First-principles data

Zr3Ir2PdAl3 (P-62m) was studied in PBEsol, where its softest optical mode frequency at q = 0 (negative if unstable) equals 110.9 1/cm.